the gas-phase reaction P(NMe2) → P + NMe2 was studied in r2SCAN-D4//PBE0-D3(BJ) (remark: not checked against measurements), where its bond dissociation enthalpy at 298 K equals 264.2 kJ/mol.
Within transition-state theory on HSE06-D3(BJ)//r2SCAN+rVV10, the reaction O-H* + Hf(NMe2)4 → O-Hf(NMe2)3* + HNMe2 (Hf(NMe2)4 = tetrakis(dimethylamido)hafnium) at a full inhibitor layer of butyl(dimethylamino)dimethylsilane (bound by SiMe2(nBu)(NMe2) + H* → SiC6H15* + C2H7N; 2.1 per nm²) on amorphous SiO<sub>2</sub> with 4.1 OH/nm² (1.45 nm² cell, gas at 10 Pa) (remark: not checked against measurements; from a constrained structure, not a true saddle; one patch of a glass that a learned potential made; the slab has a lower form; the true top may be higher; with estimated vibrations) is found to have an Arrhenius activation energy of the reaction from the adsorbed state at 250 °C of 1.17 eV, a log k (base 10, k in s⁻¹) for the surface reaction from the adsorbed state at 250 °C of -1.4, a base-10 logarithm of the reverse rate coefficient in s⁻¹ at 250 °C of 1.4 and a base-10 logarithm of the reactive sticking coefficient, 250 °C of -12.8.
Within r2SCAN on r2SCAN+rVV10 geometries, a surface Mo atom (bonded to H and 10 Mo, and to Si of the adsorbate; level with the adsorbate-free surface's top heavy atom) beside the adsorbed product of the step SiH2Cl* → SiH2* + Cl* (earlier: SiH2Cl2 dissociates at its bond to Cl) on clean Mo(110) surface (coverage 0.89 per nm²) (remark: the product may have lower forms) is found to have a Q<sub>Bader</sub> of Mo (ground state) of 0.13 e and a QTAIM charge of Mo in the presence of the core hole, including the hole's charge of -0.36 e.
Within r2SCAN-D4//PBE0-D3(BJ), the gas-phase reaction PF3 → PF2 + F is found to have a ΔH_298K of reaction of 536.7 kJ/mol.
one O2 molecule on free-standing monolayer 1H-WS2 with two S vacancies, one in each face and as close as they can be was studied in RPBE-D3(0) on r2SCAN+rVV10 geometries (remark: r2SCAN+rVV10 missed its lab check on the few such cases measured; the molecule can also react with the sheet), where its adsorption energy at the physisorption minimum (negative for binding) equals -0.153 eV.
the gas-phase reaction HfCl4 + SiF(OH)(OSiH3)2 → Hf(OSiF(OSiH3)2)Cl3 + HCl (second reactant: a molecular model of a silanol beside a fluoride; surface modeled: silica) was studied in r2SCAN-D4//ωB97X-D3(BJ) (remark: not checked against measurements; the saddle lies below the separated products; another of the model's groups binds in the highest saddle, which may lie too low), where its ΔH‡(298 K) relative to separated reactants on the singlet surface equals -16.5 kJ/mol.
Within PBE0-D3(BJ), the gas-phase reaction SiH3(NiPr2) + H2O → SiH2(NiPr2)(OH) + H2 (remark: not checked against measurements; the barrier from the reactants' complex may be much higher) is found to have a one-step enthalpic barrier at 298 K, measured from the isolated reactants of 122.2 kJ/mol and an entropy of activation at 298 K and 1 bar (elementary step, from separated reactants) of -164 J/(mol K).
A C<sub>O</sub>-N<sub>O</sub> pair in corundum (Al<sub>2</sub>O<sub>3</sub>) (charge +3, C1 symmetry, local vibrational mode: the highest of 2, shared by the defect's C and N) was studied in PBEsol at r2SCAN's lattice (remark: its lab check passed, but had no case like this), where its ω<sub>harm</sub> equals 1463 1/cm.
the ionizing collision of an electron with a free WHF molecule producing WF + H⁺ + 2e was studied in ωB97M-V//ωB97X-D3(BJ) (remark: not checked against measurements), where its thermodynamic threshold (T = 0 K) equals 16.58 eV.
Within r2SCAN meta-GGA, an O atom (bonded to 2 In and 1 Zn at 1.82 to 2.12 Å) in low-density amorphous structure of InGaZnO<sub>4</sub> at 4.75 grams per cubic centimetre (defect-free, quenched sample 7) (remark: such values missed their lab check; a learned potential made the glass; the sign means little, as η is near 1) is found to have a nuclear quadrupole coupling constant C_Q of ¹⁷O of 2.72 MHz and an asymmetry parameter η of the electric field gradient tensor of 0.99.
Within transition-state theory on optB88-vdW//r2SCAN+rVV10, the reaction Ru(dmbd)(CO)3 → Ru(dmbd)(CO)2* + CO* (Ru(dmbd)(CO)3 = tricarbonyl(2,3-dimethylbutadiene)ruthenium) at a full inhibitor layer of aniline (bound by aniline → C6H6N* + ½ H2; 1.9 per nm²) on bare Ru(0001) (1.57 nm² cell, gas at 10 Pa) (remark: not checked against measurements; from a constrained structure, not a true saddle; the rate leaves out the wait in a deeper state, so may be far too fast; the top may be a constrained point on the way into the layer; with estimated vibrations) is found to have a log10 of the site-normalized net reaction rate in s⁻¹ at 150 °C, with competing channels neglected of 2.3, a log10 of the site-normalized net reaction rate in s⁻¹ at 250 °C, with competing channels neglected of 1.4 and a log10 of the site-normalized net reaction rate in s⁻¹ at 350 °C, with competing channels neglected of 0.8.
Within ωB97M-V//r2SCAN+rVV10, the reaction O-H* + TiCl4 → O-TiCl3* + HCl (first ligand exchange) on hydroxylated β-Ga2O3(010), with 5.8 terminal OH and 5.8 bridging OH per nm² (1.37 nm² cell) (remark: not checked against measurements; other bonds change too) is found to have an energy of reaction between isolated reactants and isolated products of -1.08 eV, an E(adsorbed products) − E(separated reactants), before desorption of -1.51 eV and a desorption energy E<sub>des</sub> (gaseous product) of 0.42 eV.
Within rev-vdW-DF2, Hf(NH3) adsorbed on Hf/N-terminated HfN(100) (remark: the program warned about an electronic state) is found to have a net Bader charge of the adsorbate of 0.35 e, a change in work function due to adsorption of one adsorbate per 1.03 nm² of -0.89 eV and a maximum harmonic vibrational wavenumber of the adsorbate of 3389 1/cm.
a neutral Na atom interacting with a neutral Mn atom in vacuum (lowest electronic state found, relative to the separate atoms) was studied in scalar-relativistic r2SCAN (remark: not checked against measurements), where its interatomic potential energy U(r) at r = 0.15 Å equals 9538.4 eV, its interatomic potential energy U(r) at r = 0.2 Å equals 5429.6 eV, its interatomic potential energy U(r) at r = 0.25 Å equals 3405.3 eV, its interatomic potential energy U(r) at r = 0.3 Å equals 2305.8 eV, its interatomic potential energy U(r) at r = 0.35 Å equals 1597.0 eV and its interatomic potential energy U(r) at r = 0.4 Å equals 1101.6 eV.
Within dielectric-dependent range-separated hybrid r2SCAN, CH on S's site in free-standing monolayer 1T-HfS2 (remark: one charge is never the lowest in HSE06 (negative U); such values missed their lab check) is found to have a charge-state transition level (1+/0) referenced to the VBM of 1.47 eV, a donor ionization energy (1+/0) of 1.58 eV and a (+1/0) charge transition level relative to the vacuum level of -6.02 eV.
the surface reaction Ta(CH3)3Cl2* + AlCl3* ⟶ Ta(CH3)3Cl* + AlCl4* on the Al-terminated Al3Ta(110) slab was studied in harmonic transition-state theory on optB88-vdW//rev-vdW-DF2 (remark: the same calculation in rev-vdW-DF2 missed its lab check on barriers; the barrier may be too low, as DFT didn't follow the whole path), where its log10 k<sub>b</sub> (s⁻¹ per site, unit coverages) at 300 °C equals -2.3.